Calculations on Sn₃GaIn₂ (I4̄m2) with r2SCAN (remark: doubtful: the cell and its end members may not have kept one structure) yield an E_mix (ref. GaSn and InSn, both I4̄m2) of 12.13 meV per atom.